gray selenium (Se), neutral H in an interstitial position (H_i), 27-atom cell, from the pure elements | DFT (PBEsol) (remark: doubtful) | energy of formation: 0.68 eV